Computed values

Crystal & Symmetry & Case & Method & E_form [eV atom⁻¹] \\
\hline
CaRu0.25Rh0.75O3 & Pnma & random alloy & DFT (r2SCAN) & -2.0 \\
CuCrSe₂ & R3m, No. 160 & - & DFT (r2SCAN) & -0.6 \\
Nb0.25Ta0.75Al3 & I4/mmm & random alloy & DFT (r2SCAN) & -0.4 \\
CoSi₃P₃ & P2₁, No. 4 & - & DFT (r2SCAN) & -0.3 \\
Cu2Cd0.5Mn0.5SiS4 & Pmn21 & random alloy & DFT (r2SCAN) & -0.7 \\
Be₀.₃₇₅Zn₀.₆₂₅SiN₂ & Pna2₁, No. 33 & randomly mixed alloy & DFT (r2SCAN) & -1.1 \\
RaSb2F12 & C2 & - & r2SCAN+rVV10 & -2.9 \\
Sr3Fe3SbSi2O14 & P321 & - & r2SCAN+U & -2.6 \\